{"formula": "F6LiNaZr", "sg": "P312", "xc": "vdW-DF3-opt2", "formation energy [eV/atom]": -3.50}
{"formula": "ordered CaSn0.5Si0.5As2", "sg": "I-4", "xc": "PET-OMAD-S (machine-learned potential)", "formation energy [eV/atom]": -0.51}
{"formula": "Al4RhRu3", "sg": "Cmmm", "xc": "r2SCAN meta-GGA", "formation energy [eV/atom]": -0.85}
{"formula": "ordered Sr2Zn0.5Mg0.5", "sg": "P4/mmm", "xc": "HSE06 hybrid DFT", "formation energy [eV/atom]": -0.06}
{"formula": "AgAu2LaZn2", "sg": "P-3m1", "xc": "MACE-MPA-0 (machine-learned potential)", "formation energy [eV/atom]": -0.48}
{"formula": "ordered Mg3Ga0.5Al0.5", "sg": "Amm2", "xc": "GGA-PBEsol", "formation energy [eV/atom]": -0.01}
{"formula": "ordered GeS0.5SeTe0.5", "sg": "P3m1", "xc": "HSE06 hybrid DFT", "remark": "doubtful: it includes the strain energy of another functional's geometry", "formation energy [eV/atom]": -0.05}
{"formula": "ZrIrCu", "sg": "Cmcm", "xc": "optB88-vdW", "remark": "doubtful: it includes the strain energy of another functional's geometry", "formation energy [eV/atom]": -0.65}
{"formula": "LiO2Y", "sg": "P6_3/mmc", "xc": "r2SCAN meta-GGA", "formation energy [eV/atom]": -3.07}
{"formula": "Nb3Ni2", "sg": "I4/mmm", "xc": "PET-OMat-S (machine-learned potential)", "formation energy [eV/atom]": -0.10}
{"formula": "ordered Zr0.5Ti0.5ZnCuIn", "sg": "P-4m2", "xc": "SevenNet-0 (machine-learned potential)", "remark": "doubtful: it relaxed to a cell whose proportions differ from the given one's by over 8%", "formation energy [eV/atom]": -0.15}
{"formula": "IO2SbSn", "sg": "I4mm", "xc": "DFT-LDA", "remark": "doubtful: it includes the strain energy of another functional's geometry", "formation energy [eV/atom]": -1.35}